At the HISS level, UNi4Pt (R3m) (remark: doubtful: it includes the strain energy of another functional's geometry) shows a ΔH_mix relative to UPt5 (F-43m) and UNi5 (F-43m) of 21.44 meV/atom.